Simulation summary

We ran r2SCAN on a (3 0 1) slab of Ca2PbGe2 [P4/mbm] and found that its WF is 3.50 eV.
We ran r2SCAN on the (21-31) surface of SmRh3Si2 [P6/mmm] and found that its WF is 4.26 eV.
We ran r2SCAN on the (010) surface of RhAlSi [P21/m] and found that its WF is 4.86 eV.
We ran r2SCAN on a (2 0 -1) slab of Er2FeSi2 [C2/m] and found that its WF is 2.76 eV.